Cs2TeF4Cl2 in I4/mmm | TPSS (remark: doubtful: it includes the strain energy of another functional's geometry) | formation enthalpy -2.1 eV atom⁻¹